Crystal	Space group	System	Method	Remark	Result
bare Cu<sub>2</sub>O(111) surface	-	ordered monolayer of the phosphonic acid C7H9O3P (R-PO(OH)2 → RPO3H* + H*, R = benzyl, H* on a surface anion), surface density 4.84 molecules per nm², 3 in each cell	rev-vdW-DF2	this kind of calculation missed its lab check; a non-stoichiometric surface may be more stable; not every molecule is bonded to the surface; protons moved, so the layer isn't quite the equation's product; includes a rearrangement of the surface	monolayer thickness (top atom of the uncoated surface to top atom of the molecules, excluding H) 7.8 Å
wurtzite Al<sub>0.75</sub>Sc<sub>0.25</sub>N with Mg on 2.08% of the cation sites and O on 2.08% of the anion sites	-	stress-free, Al<sub>35</sub>Sc<sub>12</sub>MgN<sub>47</sub>O SQS supercell, one configuration	HSE06	-	open-circuit longitudinal sound velocity along the c axis 9.31 km/s
dissociation of gaseous AsOF<sub>3</sub>⁺ into AsF<sub>3</sub> and O⁺	-	-	ωB97M-V//ωB97X-D3(BJ)	not checked against measurements	0 K dissociation energy 4.30 eV
amorphous InGaZnO4 of low density (5.24 g/cm³)	-	Zn atom (bonded to 4 O; 3.35 Å from the defect) at an O vacancy (charge +2; the missing O was bonded to 1 In, 1 Ga and 1 Zn; nearest metals Zn at 2.2 Å, Ga at 3.0 Å, Zn at 3.4 Å, In at 3.4 Å and Zn at 3.4 Å)	LAK on r2SCAN geometries	such values missed their lab check; a learned potential made the glass; the structure isn't a minimum in HSE06; includes a lasting rearrangement of the glass	⁶⁷Zn quadrupolar coupling constant C_Q 22.0 MHz
the reaction HI* → H* + I* on Al-terminated θ-CuAl2(001) precovered with 13.7 O per nm²	-	1.46 nm² cell	RPBE//rev-vdW-DF2	the layer has a lower arrangement that the search missed; the barrier may be far too high, as the path may not begin at the reactant's lowest pose; the saddle has no imaginary mode on a rigid slab; the surface itself rearranges; counts from the reactant's rearranged layer; the top may be too high, as its layer is in a higher form than the reactant's; may include a further rebuilding of the surface; the saddle is mainly another motion than the bond's breaking; it binds differently on the clean surface	ΔE<sub>TS</sub> relative to the clean surface (gas-phase reference for both) 1.85 eV
gaseous GaO(OH)	-	name: hydroxooxogallium	CCSD(T)//ωB97X-D3(BJ)	not checked against measurements	vertical IE 10.35 eV; IP_ad 10.11 eV; vertical electron affinity EA_v 0.60 eV; AEA 1.22 eV
the reaction W(C2H5)F* → W(C2H5)* + F* on W(110)	-	-	harmonic transition-state theory on RPBE//rev-vdW-DF2	-	decadic logarithm of the forward rate coefficient in s⁻¹ at 200 °C -0.5; decadic logarithm of the forward rate coefficient in s⁻¹ at 300 °C 1.7; decadic logarithm of the forward rate coefficient in s⁻¹ at 400 °C 3.4; base-10 logarithm of the per-site reverse rate constant in s⁻¹ at 300 °C and unit coverages 10.9
reaction Si(CH3)(OC(CH3)(CHC(CH3)(O)))* → acac* + SiCH3* on Ir(111)	-	acac: acetylacetonate	harmonic transition-state theory on optB88-vdW//rev-vdW-DF2	the same calculation in rev-vdW-DF2 missed its lab check on barriers	decadic logarithm of the forward rate coefficient in s⁻¹ at 200 °C 6.3; decadic logarithm of the forward rate coefficient in s⁻¹ at 300 °C 7.4; decadic logarithm of the forward rate coefficient in s⁻¹ at 400 °C 8.3; base-10 logarithm of the per-site reverse rate constant in s⁻¹ at 300 °C and unit coverages 9.5
vacuum-separated HfO<sub>2</sub> (001) slab containing 6 cation planes and constructed from the non-centrosymmetric orthorhombic structure (space group Pca2_1)	-	polar axis [001], O → N on the + face and O → F on the − face, 1 each per 26 Å²	PBEsol on r2SCAN+rVV10 geometries	not checked against measurements	surface energy per unit area (mean of both faces, relative to the crystal and free HF and NH3 and H2O at 0 K) 2.2 J m-2; energy relative to the bulk monoclinic (P21/c) phase and free HF and NH3 and H2O at 0 K 666.4 meV per cation; ΔE<sub>bulk</sub> of the parent phase relative to the m-phase (P21/c) 60.0 meV per cation; vacuum level difference between the polar faces (positive minus negative) -0.35 eV
the reaction NiCp2(g) + 3 SiH2I2(g) → NiSi2(s) + 2 CpH(g) + SiI2(g) + 4 HI(g)	-	-	optB88-vdW//rev-vdW-DF2	this method missed its lab check, putting depositions too far uphill	electronic contribution to the reaction energy 1.94 eV; Gibbs reaction energy at 200 °C, all gases at 1 bar each 0.00 eV; Gibbs reaction energy at 300 °C, all gases at 1 bar each -0.38 eV; Gibbs reaction energy at 400 °C, all gases at 1 bar each -0.75 eV
gas-phase negative ion formation via e⁻ + FeBr(CO)<sub>3</sub> → Fe(CO)<sub>3</sub>⁻ + Br	-	-	B2GP-PLYP-D3(BJ)//ωB97X-D3(BJ)	not checked against measurements; a ground state's spin is unsure; spin-contaminated	thermochemical reaction threshold ΔE(0 K) 1.61 eV
Ti<sub>2</sub>AlC	P6<sub>3</sub>/mmc	vacancy-mediated silver diffusion, Al-site substitutional–vacancy pair, vacancy also on the Al site	r²SCAN	not checked against measurements; activation energies built on it missed their lab check	in-plane migration barrier, (001) plane 0.88 eV; highest saddle-point energy for solute jumps, relative to the most stable solute–vacancy pair 0.38 eV